Simulation summary

We ran rev-vdW-DF2 on CH2OH adsorbed on Ru(0001) precovered with 2.9 PF3 per nm² (1.02 nm² cell) (remark: this method missed its lab check on clean surfaces) and found that its ΔEf (vs. CH₄(g), H₂O(g), H₂(g)) is 0.69 eV and its change in adsorbate binding energy from the clean surface (positive = weakened, negative = strengthened) is -0.09 eV.

When a Ge atom (bonded to 3 Si at 2.40 to 2.69 Å and 1 Ge at 2.45 Å; 3.5 Å from the defect's centre; 4.7 Å into the Si0.5Ge0.5 from the interface) at a Ge vacancy (charge -2; 2.1 Å into the Si0.5Ge0.5 from the interface) in a stack of Si₀.₅Ge₀.₅ grown pseudomorphically on Si(001) is calculated with r²SCAN ΔSCF on HSE06 geometries (remark: atoms' shifts narrowly missed their lab check; one small model of the interface), the EB(Ge 2p) − ⟨EB⟩(Ge 2p inside defect-free Si₀.₅Ge₀.₅) is -0.87 eV.

When the gas-phase reaction AlCp3 → AlCp2 + Cp is calculated with a collision-limit estimate on ωB97M-V//PBE0-D3(BJ) (remark: not checked against measurements), the upper limit of log10 k∞ (k∞ in s⁻¹) at 200 °C is -9.4, the upper limit of log10 k∞ (k∞ in s⁻¹) at 300 °C is -4.2 and the upper limit of log10 k∞ (k∞ in s⁻¹) at 400 °C is -0.5.

We ran rev-vdW-DF2 on an ordered monolayer of C6H6O (R-OH → RO* + H*, R = phenyl, H* on a surface anion) on uncoated rutile-phase SnO₂(110) (2.33 molecules per square nanometre, with 1 in the computational cell) (remark: sensitive to the slab's thickness) and found that its mean number of adsorbate–substrate bonds is 1 per molecule and its adsorbate–substrate bond distance r(O–Sn) is 2.11 Å.

When CHOH(ads) → HCO(ads) + H(ads) on clean Si-terminated ZrSi₂(021), axes c < a < b is calculated with r²SCAN+rVV10//rev-vdW-DF2 (remark: the same calculation in rev-vdW-DF2 missed its lab check), the activation energy from the adsorbed reactant is 0.61 eV.

We ran r2SCAN meta-GGA on mode I cleavage on (10-11) in lithium tantalate (LiTaO₃) in R3c (LiNbO₃-type structure, corrugated cut with sides interlocking by 0.60 Å, O outermost on both sides) (remark: not checked against measurements; this cut was chosen for its relaxed work, and a flat one may break fewer bonds) and found that its theoretical cohesive strength for rigid-block separation is 35.4 GPa and its displacement jump at peak traction is 0.6 Å.

When substitutional W on the Si site at the C core of the basal 90° Shockley partial dislocation in silicon carbide (SiC) in P6₃mc (4H polytype, Burgers vector 1/3⟨1-100⟩, line along ⟨11-20⟩, glide plane (0001), core structure: glide set, with the single-period reconstruction, one defect per 12.3 Å of line) is calculated with r2SCAN meta-GGA (remark: not checked against measurements), the Fermi level above the bulk VBM at which the defect in the bulk changes between charge states +2 and +1 is 0.76 eV and the Fermi level above the bulk VBM at which the defect in the bulk changes between charge states +1 and 0 is 1.34 eV.

We ran transition-state theory on HSE06-D3(BJ) on r²SCAN+rVV10 geometries on an isolated F atom on free-standing pristine single-layer 1H-MoS₂ (remark: not checked against measurements; bonds of the sheet break open; the atom probably desorbs more easily than it passes; rough, by a factor of ten or more; no tunnelling) and found that its base-10 logarithm of the through-sheet barrier-crossing rate in s⁻¹ (from the landing position, 25 °C) is -44.8 and its base-10 logarithm of the through-sheet barrier-crossing rate in s⁻¹ (from the landing position, 400 °C) is -13.3.

When the (N_C–S_C) defect complex in carbon (C) in Fd-3m (charge 0, spin 1/2, about Cs symmetry, nucleus: C with 4 C at 1.53 to 1.58 Å, 2.95 Å from the atom with the most spin, mean of 2 alike) is calculated with r²SCAN on HSE06 geometries (remark: this charge is never the stable one; in a test radical the isotropic part was over 25% off the all-electron value), the ¹³C isotropic hyperfine parameter a_iso is 51.6 MHz and the axial component b of the carbon-13 hyperfine tensor (A∥ = a + 2b) is 0.92 MHz.

When a Ga atom (bonded to 5 O; 3.74 Å from the defect) at an O vacancy (charge +2; the missing O was bonded to 2 In and 2 Ga; nearest metals In at 2.1 Å, Ga at 2.2 Å, In at 2.2 Å, Ga at 2.5 Å and Ga at 3.7 Å) in a-In-Ga-O (cation ratio In:Ga = 2:1) is calculated with r2SCAN meta-GGA (remark: not checked against measurements; a learned potential made the glass; without the cell's charged background, about 0.2 eV higher per unit of positive charge; with the core hole its sign may differ), the initial-state contribution to the Ga 1s binding energy shift from the average over Ga atoms in the defect-free film is 0.58 eV and the initial-state Ga 1s core-level shift (CLS) from the same atom's binding energy in the pristine structure is 0.10 eV.

When the reaction CH3OH* + Br* → CH3O* + HBr* on Mo(321) precovered with 6.3 Br per nm² (1.11 nm² cell) is calculated with optB88-vdW//rev-vdW-DF2 (remark: not checked against measurements), the energy change of the surface reaction, each species adsorbed on its own is 0.62 eV.

We ran HSE06 hybrid DFT on the (Ca_Y–Ge_Y) defect complex in bixbyite yttria (charge +2, spin 1, on the Y site with 6 O at a mean 2.28 Å and the Y site with 6 O at a mean 2.28 Å, about C1 symmetry, nucleus: O with 3 Y at 2.25 to 2.35 Å, 4.65 Å from the atom with the most spin) and found that its a_iso(¹⁷O) is -21.1 MHz, its ¹⁷O anisotropic HFCC A_aniso (A∥ = A_iso + 2A_aniso) is -61.4 MHz, its ¹⁷O CQ is -14.9 MHz, its EFG asymmetry parameter η is 0.07, its integrated spin magnetization in the atom's Voronoi volume is 0.834 electrons and its spin-up minus spin-down s occupation in the atom's PAW sphere is 0.011 electrons.

When Cd on Ga's site next to Cd on Ga's site in wurtzite GaN in P63mc (in its lowest form at each charge) is calculated with DD-r²SCAN (remark: the spin is unsure; not checked against measurements), the trap level Et − Ev (+1/0) is 0.32 eV, the linear pressure coefficient of ε(+1/0) − E_VBM is -4 meV/GPa and the ∂(E_CBM − ε(+1/0))/∂P is 42 meV/GPa.

When the (Be_Al–Ge_Al) defect complex in w-aluminum nitride (charge +1, spin 1/2, about C1 symmetry, nucleus: Al with 4 N at 1.86 to 1.90 Å, 1.88 Å from the atom with the most spin) is calculated with DD-PBE0 on HSE06 geometries (remark: the isotropic part lacks core polarization), the isotropic ²⁷Al HFCC is -28.4 MHz and the b(²⁷Al) = (A∥ − A_iso)/2 is 1.17 MHz.

We ran LAK on r²SCAN geometries on an In atom (neighbours O at 2.09, 2.11, 2.13, 2.18 and 2.23 Å; nearest metal Zn at 2.97 Å; 2.16 Å from the defect) at an O vacancy with one H 2.5 Å away (charge 0; as H on metal; the missing O was bonded to 3 In; the metals nearest to the vacant site are In at 2.1 Å, In at 2.1 Å, In at 2.2 Å, Zn at 2.9 Å and Ga at 3.5 Å) in melt-quenched amorphous InGaZnO₄ (quench rate 3 K/ps) (remark: a learned potential made the glass; it may ionize in a larger cell; this form is never the stable one in HSE06) and found that its s-like net spin within the atom's PAW radius is 0.030 electrons, its l = 1 projected spin population in the atom's PAW augmentation sphere is 0.029 electrons and its d component of the site-projected spin magnetisation (PAW sphere) is 0.008 electrons.

We ran LAK on r²SCAN geometries on AlP (space group F-43m) doped with Te to 1.5×10²¹ cm⁻³ (6.25% substitution of P) (periodic neutral impurities, r2SCAN lattice of the undoped host, spin-orbit coupling neglected) (remark: not checked against measurements) and found that its EF − EC (undoped host with the same number of electrons in jellium) is 0.479 eV.